the (100) intermetallic TaW surface [Cmmm, no. 65] (4.9 Å thin film) was studied in r2SCAN, where its workfunction equals 3.68 eV.